{"compound": "FTeY", "space_group": "Cmcm, #63", "method": "r2SCAN", "bulk modulus [GPa]": 50}